Relaxed structures from a DFT study of these cases:
- an O vacancy with added H near the interface of amorphous HfO2 on amorphous Al2O3
- an O vacancy near the interface of amorphous HfO2 on amorphous Al2O3

They can include metastable forms and reference structures, such as a clean host or a free molecule. Learned potentials proposed many of the starting structures, and made any amorphous part.

A periodic cell (Al52Hf40O157, charge -2), relaxed in r2SCAN:
249
Lattice="11 0 0 0 11 0 0 0 23.3476" pbc="T T T"
Al 1.353 1.5 0.005
Al 7.785 5.692 -0.001
Al 3.323 7.142 0.002
O 0.768 4.514 0.153
Hf 0.038 6.562 0.204
Hf 4.703 2.241 0.444
O 9.711 3.054 0.538
O 3.756 5.436 0.515
O 7.238 7.279 0.525
Hf 1.379 9.427 0.483
O 2.525 0.189 0.699
Hf 8.207 1.839 0.844
Hf 8.076 8.955 1.092
Hf 4.357 9.956 1.089
O 1.734 7.442 1.163
O 10.12 8.258 1.171
O 4.455 7.79 1.313
O 8.643 10.996 1.498
O 7.449 4.975 1.596
O 1.009 1.932 1.736
O 6.337 9.82 1.798
O 5.061 3.765 1.932
Hf 5.244 5.822 1.941
O 10.149 5.633 2.021
O 4.484 1.241 2.104
Hf 0.087 3.767 2.155
O 1.051 9.714 2.537
O 7.135 1.802 2.685
Hf 2.446 0.735 2.864
Hf 2.805 8.176 2.927
O 1.656 4.41 3.046
O 3.681 10.083 3.048
Hf 10.675 8.258 3.171
O 8.44 9.022 3.18
Hf 8.427 5.264 3.304
O 3.844 6.372 3.326
Hf 7.348 10.87 3.335
O 9.541 3.477 3.536
O 6.591 6.476 3.509
Hf 5.28 2.692 3.664
O 1.165 7.088 3.707
O 3.465 1.932 4.195
O 9.381 6.95 4.22
O 7.083 3.993 4.351
O 8.928 0.535 4.513
O 1.247 0.889 4.487
O 4.491 4.328 4.546
Hf 2.519 5.338 4.549
Hf 7.426 7.948 4.74
O 6.342 9.776 4.741
Hf 8.362 2.501 5.022
O 3.082 8.456 5.029
O 10.748 9.131 5.009
O 6.394 1.608 5.191
Hf 10.737 0.094 5.478
O 1.873 3.618 5.58
Hf 5.666 5.595 5.643
O 7.691 6.101 5.819
O 5.687 7.619 5.842
Hf 4.529 9.311 5.918
O 4.093 0.301 6.102
Hf 2.568 1.712 6.1
O 10.012 5.114 6.143
O 1.269 6.121 6.086
Hf 10.464 7.223 6.114
O 10.252 2.081 6.174
O 8.538 8.624 6.246
O 3.772 5.854 6.508
O 1.371 0.063 6.865
O 8.086 3.189 6.897
O 4.282 2.849 6.989
Hf 0.612 4.197 7.014
Hf 5.602 1.26 7.156
O 0.854 8.244 7.359
O 9.854 10.645 7.418
O 7.68 0.845 7.516
O 6.236 5.016 7.531
Hf 8.375 5.122 7.489
Hf 2.524 7.006 7.625
Hf 7.856 9.857 7.583
O 5.819 10.149 7.682
O 3.658 8.737 7.825
O 1.558 2.485 7.851
O 9.546 6.94 7.889
Hf 9.383 1.823 8.058
O 10.038 3.826 8.427
O 1.46 5.398 8.424
Hf 0.603 9.973 8.367
Hf 4.816 4.062 8.584
O 3.825 0.83 8.694
O 5.948 2.395 8.901
O 4.08 5.928 9.307
O 10.964 0.851 9.377
O 8.351 9.262 9.375
Hf 4.251 9.956 9.386
Hf 2.171 1.686 9.612
O 8.338 5.49 9.558
O 3.145 3.541 9.704
O 2.089 10.359 9.759
Hf 9.405 7.353 9.875
O 10.956 8.702 9.942
O 8.818 2.195 9.992
O 2.216 7.353 9.972
O 5.765 8.468 10.006
Hf 2.15 5.262 10.293
O 5.831 10.97 10.414
Hf 9.55 4.062 10.506
O 0.749 3.811 10.565
Hf 5.558 1.927 10.848
O 5.589 4.01 10.789
Hf 4.495 7.167 10.862
O 10.503 6.067 11.018
Hf 7.207 9.618 11.061
O 3.629 8.997 11.243
Hf 10.16 0.853 11.284
O 3.685 1.526 11.263
Hf 1.508 8.912 11.348
O 8.344 7.884 11.506
O 1.248 1.46 11.594
O 8.223 0.273 11.769
Al 6.492 4.775 12.043
O 3.191 5.953 12.019
O 6.106 6.515 12.027
O 10.126 2.7 12.116
O 8.228 4.453 12.051
O 10.946 10.125 12.108
Al 0.83 3.189 12.227
Al 2.707 1.221 12.729
O 6.439 2.072 12.682
Al 10.72 6.285 12.776
O 1.095 7.457 12.844
Al 7.45 7.339 12.973
O 6.798 9.104 13.006
O 0.592 4.776 13.115
O 2.102 10.454 13.198
Al 8.093 1.33 13.317
O 2.203 2.918 13.361
O 9.041 6.348 13.585
Al 2.715 6.614 13.621
O 4.207 0.657 13.672
O 9.787 0.721 13.694
O 6.562 4.595 13.838
Al 0.304 10.657 13.867
Al 8.348 4.536 13.963
O 3.523 8.193 13.996
Al 5.6 1.556 14.185
Al 3.546 10.013 14.247
O 8.601 2.803 14.294
O 6.993 0.48 14.525
O 4.369 5.872 14.497
Al 1.496 4.074 14.682
O 6.738 7.291 14.734
Al 6.818 9.717 14.672
O 0.844 1.177 14.883
Al 10.192 2.099 14.912
Al 4.886 7.535 15.015
Al 5.4 4.633 15.148
O 1.946 5.818 15.057
O 10.808 9.61 15.211
O 10.808 3.782 15.345
O 5.163 9.488 15.294
O 5.209 2.829 15.38
O 8.215 9.159 15.612
O 8.398 5.174 15.816
O 3.022 10.752 15.773
Al 8.21 7.267 15.859
Al 2.175 1.304 16.039
O 2.38 3.159 15.98
O 9.975 7.045 16.217
O 9.624 1.192 16.32
Al 9.313 10.393 16.36
Al 10.229 5.133 16.472
Al 0.05 8.427 16.507
O 4.318 7.351 16.686
Al 2.279 6.226 16.794
Al 4.344 10.265 16.978
Al 5.488 2.373 17.132
O 1.628 7.893 17.129
O 5.272 0.71 17.222
O 7.219 2.848 17.33
Al 7.433 4.691 17.274
O 0.757 5.455 17.323
O 7.342 7.122 17.455
Al 8.486 1.639 17.559
O 10.349 9.681 17.638
O 7.993 10.955 17.598
O 2.507 1.512 17.739
Al 2.559 3.353 17.768
O 3.242 5.143 17.841
Al 5.617 7.619 17.822
O 9.692 4.311 17.975
O 5.563 9.338 18.037
O 2.976 10.034 18.186
O 4.421 3.131 18.39
Al 4.938 4.94 18.453
Al 2.143 8.614 18.67
Al 6.926 10.205 18.745
O 1.229 3.507 18.962
Al 0.185 4.986 19.01
O 7.644 5.092 19.011
O 9.132 2.004 19.119
O 5.349 6.552 19.16
Al 8.043 6.935 19.244
Al 2.724 0.472 19.25
Al 10.732 10.347 19.252
O 9.767 6.81 19.417
O 7.751 8.828 19.5
O 0.898 0.606 19.556
Al 8.855 3.806 19.55
O 0.705 8.938 19.653
O 1.168 6.217 19.899
O 3.118 7.875 19.895
O 6.762 0.404 20.112
Al 1.048 2.28 20.23
O 5.378 4.407 20.249
O 2.797 1.954 20.288
Al 4.01 3.18 20.408
Al 0.019 7.485 20.403
O 9.529 10.768 20.438
O 10.3 4.186 20.54
O 3.831 10.613 20.501
Al 8.327 1.25 20.566
O 7.875 3.022 20.849
Al 2.724 6.282 20.76
Al 5.766 6.058 20.982
O 7.309 6.951 20.957
O 3.01 4.5 21.114
Al 4.034 8.85 21.113
Al 7.338 8.689 21.231
Al 5.316 0.257 21.283
O 5.121 2.207 21.403
O 5.731 9.342 21.449
Al 6.428 3.447 21.654
O 4.365 6.929 21.691
O 0.521 2.402 21.932
O 10.955 7.967 22.091
Al 9.679 10.636 22.203
O 8.591 1.029 22.339
Al 10.397 3.849 22.361
O 6.434 5.062 22.38
O 1.959 6.336 22.378
O 8.445 9.356 22.447
O 9.433 5.456 22.723
O 3.127 8.919 22.683
Al 2.512 4.549 22.897
O 5.095 0.337 23.048
O 0.232 10.973 22.96
O 2.845 2.784 23.235
O 6.643 2.677 23.307

A periodic cell (Al52HHf40O157, charge +3), relaxed in r2SCAN:
250
Lattice="11 0 0 0 11 0 0 0 23.3476" pbc="T T T"
Al 3.492 7.242 0.025
O 0.716 4.59 0.152
Hf 10.909 6.618 0.276
O 2.286 0.307 0.41
Hf 4.813 2.245 0.504
O 9.69 3.02 0.548
Hf 1.186 9.584 0.457
O 3.769 5.58 0.649
O 6.8 7.21 0.609
Hf 8.172 1.756 0.813
Hf 4.482 10.039 1.115
O 9.673 8.012 1.212
Hf 7.859 8.89 1.197
O 8.435 10.871 1.424
O 1.268 7.749 1.522
O 4.313 7.89 1.489
O 0.98 2.029 1.617
O 7.441 5.016 1.608
Hf 5.393 5.846 1.935
O 4.327 1.018 1.988
O 5.066 3.725 1.974
O 10.193 5.623 2.056
O 6.156 9.759 2.149
Hf 0.044 3.8 2.167
O 0.444 10.085 2.238
O 6.974 1.712 2.532
O 2.988 9.899 2.485
Hf 2.31 0.848 2.705
O 1.693 4.377 3.011
Hf 10.702 8.288 3.026
Hf 2.891 7.957 3.227
O 8.43 9.067 3.225
Hf 8.458 5.282 3.355
O 3.945 6.278 3.44
O 9.55 3.479 3.526
O 6.649 6.527 3.52
Hf 7.372 10.919 3.51
Hf 5.353 2.665 3.721
O 1.229 7.109 4.011
O 3.503 1.878 4.086
O 9.511 6.968 4.129
O 7.089 3.936 4.319
O 9.082 0.583 4.351
O 1.33 0.857 4.419
O 4.53 4.268 4.628
Hf 2.595 5.061 4.582
Hf 7.679 7.941 4.811
O 10.854 9.104 4.892
O 6.566 1.491 5.041
Hf 8.498 2.48 5.04
O 3.432 8.598 4.967
O 6.788 9.824 5.211
Hf 10.833 0.041 5.391
Hf 5.854 5.589 5.509
O 1.919 3.464 5.611
O 7.928 5.94 5.572
O 5.94 7.584 5.901
O 4.299 0.208 6
Hf 10.819 7.13 5.98
Hf 2.702 1.542 6.057
O 10.371 1.979 6.104
O 10.327 5.013 6.052
Hf 4.799 9.267 6.192
O 1.592 5.955 6.254
O 8.827 8.363 6.367
O 4.384 2.721 6.734
O 4.151 5.796 6.764
O 1.486 10.951 6.765
O 8.301 3.166 6.878
Hf 5.742 1.207 7.206
Hf 0.889 4.134 7.207
O 7.835 0.8 7.326
O 6.461 4.885 7.301
Hf 8.621 5.114 7.311
O 1.125 8.194 7.285
O 9.98 10.564 7.343
Hf 7.98 9.8 7.434
Hf 2.737 6.948 7.741
O 1.736 2.36 7.849
O 5.957 10.157 7.81
O 10.027 6.715 7.853
O 3.82 8.714 7.926
Hf 9.555 1.706 7.976
Hf 4.77 4.144 8.095
Hf 0.733 9.913 8.299
O 2.406 4.948 8.447
O 10.177 3.773 8.487
O 3.938 0.797 8.559
O 6.053 2.526 8.724
O 0.062 0.79 9.327
O 8.274 5.629 9.295
O 8.425 9.163 9.262
Hf 4.338 10.103 9.541
Hf 2.272 1.655 9.683
O 3.861 3.183 9.713
O 2.13 10.38 9.732
O 8.847 1.972 9.846
O 2.837 6.95 9.805
Hf 9.48 7.269 9.756
O 0.188 8.514 9.891
O 4.984 5.466 10.008
O 5.769 8.611 10.09
Hf 9.083 3.969 10.299
O 5.962 0.126 10.407
O 1.509 3.556 10.545
Hf 2.968 4.887 10.515
Hf 5.544 2.118 10.703
O 7.153 3.747 10.825
O 10.255 5.751 10.926
Hf 4.521 7.367 10.986
Hf 7.339 9.64 11.005
Hf 10.172 0.951 11.202
O 3.681 1.214 11.218
O 3.519 9.082 11.34
Hf 1.406 9.075 11.422
Al 6.091 4.927 11.518
O 8.465 7.85 11.463
O 1.187 1.381 11.691
O 8.346 0.221 11.763
O 10.146 2.975 11.799
O 6.107 6.626 12.03
Al 0.897 3.204 12.144
O 4.702 3.873 12.097
O 10.884 10.147 12.081
O 3.24 6.108 12.207
O 6.463 1.839 12.587
Al 10.63 6.126 12.593
Al 2.708 1.13 12.723
O 0.88 7.459 12.733
Al 7.508 7.29 12.905
O 6.894 9.068 12.944
O 0.73 4.807 13.057
Al 8.09 1.28 13.27
O 6.78 4.645 13.332
O 2.011 10.362 13.298
O 2.212 2.861 13.377
O 9.009 6.084 13.426
O 4.169 0.46 13.63
O 9.886 0.903 13.564
Al 2.335 6.75 13.557
Al 5.201 4.098 13.793
Al 0.267 10.717 13.881
Al 5.63 1.256 13.996
O 3.434 8.062 14.119
O 8.6 2.829 14.208
Al 8.275 4.555 14.169
Al 3.493 9.929 14.334
O 7.064 0.337 14.52
Al 1.49 4.101 14.62
Al 6.813 9.554 14.647
O 6.729 7.318 14.718
O 4.648 5.513 14.755
Al 10.187 2.134 14.909
O 5.313 2.736 14.949
O 0.824 1.192 14.972
Al 4.877 7.429 15.043
O 2.017 5.848 15.084
O 10.719 9.61 15.18
O 10.752 3.867 15.321
O 5.126 9.404 15.292
H 4.621 5.21 15.679
O 8.163 9.081 15.717
O 3.033 10.835 15.825
O 8.253 5.236 15.858
O 2.277 3.244 15.973
Al 8.117 7.241 15.963
Al 2.181 1.395 16.078
O 9.941 7.023 16.242
O 9.601 1.137 16.259
Al 9.27 10.354 16.343
Al 10.223 5.178 16.49
Al 0.02 8.436 16.494
Al 5.729 2.574 16.688
O 4.258 7.138 16.726
Al 2.339 6.249 16.853
Al 4.335 10.486 17.037
O 7.452 2.821 17.09
O 5.168 1.033 17.196
O 1.599 7.903 17.196
O 5.626 4.313 17.274
Al 7.503 4.628 17.404
O 0.783 5.385 17.383
O 7.202 7.009 17.524
Al 8.547 1.583 17.555
O 10.337 9.685 17.627
O 7.987 10.928 17.64
Al 2.01 3.555 17.725
O 2.455 1.748 17.809
Al 5.513 7.633 17.888
O 9.504 4.479 17.992
O 3.133 4.969 18.005
O 5.492 9.397 17.986
O 2.943 10.184 18.249
Al 4.763 4.941 18.66
Al 2.071 8.753 18.702
Al 6.905 10.165 18.756
O 0.843 3.568 19.036
O 9.15 2.002 19.132
O 7.495 5.036 19.169
Al 10.96 5.169 19.166
O 5.223 6.553 19.244
Al 10.654 10.399 19.233
Al 2.659 0.639 19.299
Al 7.929 6.863 19.334
O 9.68 6.819 19.495
O 7.584 8.726 19.521
O 0.818 0.658 19.577
Al 8.756 3.775 19.614
O 0.622 9.014 19.689
O 2.989 8.002 19.991
O 6.683 0.365 20.09
O 1.003 6.327 20.09
Al 0.879 2.318 20.241
O 2.658 2.148 20.299
O 5.035 4.279 20.31
O 9.383 10.67 20.398
Al 8.245 1.201 20.527
Al 10.88 7.638 20.495
O 10.092 4.283 20.646
O 3.7 10.759 20.615
O 7.724 2.923 20.778
Al 2.549 6.463 20.925
Al 5.62 6.029 21.02
O 7.192 6.897 21.059
Al 3.644 3.234 21.168
Al 7.142 8.635 21.247
Al 3.875 9.011 21.175
Al 5.29 0.282 21.301
O 2.732 4.739 21.274
O 5.583 9.361 21.423
O 5.042 2.142 21.528
Al 6.34 3.387 21.628
O 4.284 6.984 21.742
O 0.406 2.442 21.947
O 10.876 8.173 22.202
Al 9.416 10.473 22.165
O 8.466 0.957 22.296
Al 10.308 3.923 22.416
O 6.301 5 22.356
O 8.204 9.235 22.505
O 1.923 6.62 22.656
O 9.33 5.541 22.798
O 3.151 9.014 22.884
O 10.931 10.909 22.915
O 3.187 3.087 23.023
O 5.305 0.282 23.109
Al 2.473 4.761 23.075
Al 0.925 1.398 23.294
O 6.687 2.716 23.298
Al 7.637 5.737 23.317

A periodic cell (Al52HHf40O157, charge +3), relaxed in r2SCAN:
250
Lattice="11 0 0 0 11 0 0 0 23.3476" pbc="T T T"
Al 3.472 7.238 0.024
O 0.708 4.574 0.147
Hf 10.911 6.598 0.296
O 2.279 0.251 0.418
Hf 1.146 9.544 0.372
Hf 4.792 2.245 0.503
O 9.667 3.02 0.538
O 3.775 5.568 0.616
O 6.813 7.212 0.587
Hf 8.147 1.764 0.788
Hf 4.44 10.043 1.11
O 9.693 8.03 1.184
Hf 7.859 8.894 1.158
O 8.471 10.891 1.374
O 1.279 7.759 1.483
O 4.287 7.902 1.475
O 0.969 2.011 1.612
O 7.43 5.015 1.616
Hf 5.372 5.828 1.929
O 4.298 1.031 1.978
O 5.049 3.724 1.977
O 10.172 5.605 2.047
O 6.178 9.791 2.006
Hf 0.013 3.776 2.163
O 0.517 10.1 2.207
O 6.944 1.723 2.49
O 3.094 9.916 2.643
Hf 2.288 0.816 2.727
O 1.671 4.372 2.963
Hf 10.668 8.359 3.011
Hf 2.854 7.96 3.241
O 8.429 9.09 3.178
Hf 8.449 5.293 3.374
O 3.882 6.26 3.374
Hf 7.369 10.931 3.448
O 6.598 6.509 3.522
O 9.543 3.486 3.55
Hf 5.347 2.659 3.728
O 1.135 7.187 3.944
O 3.493 1.895 4.085
O 9.468 7.012 4.101
O 7.088 3.934 4.34
O 9.059 0.571 4.385
O 1.322 0.848 4.446
Hf 2.61 5.004 4.529
O 4.551 4.288 4.616
Hf 7.598 7.972 4.76
O 6.479 9.759 4.845
O 10.816 9.143 4.898
O 6.571 1.477 5.034
Hf 8.482 2.478 5.064
O 3.341 8.395 5.086
Hf 10.82 0.061 5.444
Hf 5.871 5.585 5.543
O 1.922 3.45 5.582
O 7.929 5.975 5.559
Hf 10.835 7.168 5.935
O 5.902 7.56 5.93
O 4.283 0.229 5.992
Hf 2.709 1.568 6.078
O 10.383 2.01 6.122
O 10.32 5.082 6.06
O 1.612 5.978 6.101
Hf 4.772 9.285 6.096
O 8.677 8.553 6.282
O 4.465 2.733 6.742
O 1.502 10.973 6.798
O 8.307 3.193 6.884
O 4.162 5.662 6.867
Hf 5.748 1.185 7.204
Hf 0.844 4.148 7.153
O 7.853 0.81 7.333
O 6.563 4.959 7.344
Hf 8.649 5.171 7.337
O 1.097 8.205 7.255
O 10.017 10.589 7.409
Hf 2.761 6.994 7.597
Hf 8.034 9.822 7.589
O 6.003 10.119 7.706
O 1.768 2.413 7.841
O 9.892 6.892 7.794
O 3.787 8.81 7.859
Hf 9.56 1.745 7.999
Hf 4.963 4.11 8.154
Hf 0.785 9.915 8.336
O 10.171 3.8 8.48
O 1.938 5.201 8.482
O 3.998 0.807 8.569
O 6.123 2.503 8.771
O 0.112 0.826 9.342
O 8.346 5.64 9.337
O 8.523 9.217 9.388
Hf 4.329 10.061 9.502
O 3.792 3.249 9.605
O 3.098 6.989 9.588
Hf 2.274 1.674 9.678
O 2.172 10.41 9.744
Hf 9.53 7.279 9.807
O 8.881 1.98 9.872
O 0.284 8.465 9.934
O 5.024 5.388 10.037
O 5.813 8.605 10.049
Hf 9.131 3.982 10.345
Hf 2.88 4.969 10.322
O 5.961 0.101 10.415
O 1.518 3.546 10.565
Hf 5.537 2.098 10.736
O 7.23 3.773 10.916
Hf 4.591 7.33 10.946
O 10.309 5.769 10.979
Hf 7.334 9.642 11.067
Hf 10.211 0.941 11.216
O 3.685 1.28 11.206
O 3.543 9.042 11.308
O 8.48 7.856 11.502
Hf 1.446 9.015 11.519
Al 6.08 4.865 11.605
O 1.213 1.371 11.724
O 8.38 0.202 11.78
O 10.185 2.954 11.827
O 3.125 6.146 11.996
O 6.15 6.584 12.029
O 4.727 3.756 12.101
O 10.92 10.134 12.105
Al 0.945 3.196 12.171
O 6.511 1.806 12.559
Al 2.737 1.133 12.725
Al 10.683 6.124 12.66
O 0.963 7.428 12.817
Al 7.516 7.273 12.922
O 6.87 9.045 13.001
O 0.733 4.763 13.096
Al 8.119 1.274 13.271
O 2.039 10.361 13.342
O 2.249 2.843 13.429
O 8.988 6.053 13.434
O 4.222 0.421 13.547
O 6.652 4.622 13.488
O 9.902 0.897 13.577
Al 2.551 6.628 13.602
Al 5 4.131 13.823
Al 0.288 10.72 13.894
Al 5.646 1.26 13.951
O 3.545 8.091 14.126
O 8.6 2.829 14.207
Al 8.214 4.542 14.184
O 4.238 5.599 14.342
Al 3.549 9.943 14.344
O 7.076 0.361 14.535
Al 1.472 4.116 14.654
Al 6.771 9.578 14.693
O 6.673 7.263 14.766
Al 10.188 2.136 14.911
O 0.816 1.194 15.001
O 5.212 2.688 14.957
Al 4.85 7.118 14.985
O 1.874 5.886 15.132
O 10.714 9.609 15.185
O 10.746 3.847 15.362
O 5.132 9.62 15.424
O 8.146 9.061 15.708
O 3.11 10.97 15.81
O 8.253 5.233 15.871
O 2.264 3.277 16.01
Al 8.107 7.222 15.966
Al 2.171 1.447 16.082
O 9.592 1.121 16.247
O 9.931 7.015 16.245
Al 9.272 10.337 16.31
Al 10.226 5.176 16.496
Al 0.02 8.416 16.481
Al 5.731 2.71 16.629
O 4.279 7.099 16.7
Al 2.327 6.233 16.853
Al 4.343 10.381 16.978
O 7.436 2.815 17.076
O 1.596 7.897 17.197
O 5.652 4.36 17.287
O 5.185 1.127 17.39
Al 7.531 4.646 17.425
O 0.765 5.379 17.43
Al 8.546 1.578 17.53
O 7.224 7.013 17.546
O 10.306 9.662 17.621
O 7.951 10.927 17.61
O 2.486 1.765 17.821
Al 1.996 3.573 17.757
Al 5.521 7.618 17.852
O 9.479 4.473 17.993
O 3.117 4.978 18.04
O 5.516 9.392 18.023
O 2.947 10.165 18.201
H 5.585 1.091 18.279
Al 4.754 4.975 18.65
Al 2.064 8.743 18.695
Al 6.977 10.088 18.769
O 9.13 2.003 19.109
O 0.821 3.55 19.055
O 7.493 5.037 19.189
Al 10.951 5.167 19.181
O 5.229 6.576 19.239
Al 10.633 10.384 19.217
Al 2.635 0.62 19.278
Al 7.941 6.844 19.351
O 0.8 0.644 19.545
O 9.69 6.794 19.511
Al 8.749 3.771 19.616
O 7.655 8.704 19.557
O 0.613 9.011 19.683
O 6.626 0.396 19.982
O 2.981 7.989 19.976
O 1 6.316 20.102
Al 0.863 2.293 20.249
O 2.637 2.114 20.309
O 5.024 4.29 20.296
O 9.353 10.689 20.369
Al 8.209 1.21 20.488
Al 10.887 7.631 20.504
O 3.691 10.733 20.571
O 7.684 2.918 20.74
O 10.076 4.267 20.654
Al 2.547 6.451 20.92
Al 5.613 6.025 21.016
O 7.186 6.881 21.062
Al 3.626 3.22 21.152
Al 3.886 8.983 21.157
Al 5.26 0.281 21.282
O 2.728 4.727 21.263
Al 7.143 8.607 21.265
O 5.598 9.374 21.386
O 5.033 2.135 21.475
Al 6.315 3.391 21.611
O 4.282 6.998 21.732
O 0.399 2.425 21.953
Al 9.388 10.511 22.145
O 10.913 8.177 22.205
O 8.403 0.964 22.253
Al 10.306 3.917 22.418
O 6.292 4.997 22.352
O 8.222 9.237 22.48
O 1.919 6.596 22.648
O 9.326 5.541 22.793
O 3.128 9.005 22.852
O 10.913 10.923 22.878
O 3.167 3.066 23.007
O 5.24 0.29 23.079
Al 2.463 4.748 23.066
Al 0.94 1.38 23.298
O 6.656 2.716 23.271
Al 7.634 5.723 23.323
